crystal & symmetry & system & method & electronic density of states near the Fermi level (within about 0.4 eV) [states/eV per atom] \\
\hline
HfNiZn11 & P-1 & neutral C interstitial, 26-atom cell & DFT-HSE06 & 0.216 \\
Ba4Ag2O & P21/m & neutral Ba vacancy (14-fold site), 28-atom cell & BLYP & 0.647 \\